Computed values

## Pd₃Ag₄ (Immm, #71), (110) surface
DFT (r2SCAN) results
E_vac − EF: 4.80 eV